Simulation summary

crystal & space group & theory & result \\
\hline
fluorite-type scandium dihydride & - & PET-OMat-S (machine-learned potential) & longitudinal speed of sound in a polycrystal 7.430 km/s; transverse speed of sound in a polycrystal 4.095 km/s; elastic Debye temperature 650.5 K \\
ordered AlP₀.₅As₀.₅ & I4̄2d, #122 & DFT-PBEsol & calculated smallest direct gap 1.361 eV \\